DFT results

Al4Pb4Sc3Y (Cm, monoclinic), same cell size and shape as YSc3Al4Ge4; HSE06; calculated electronic band gap 0.00 eV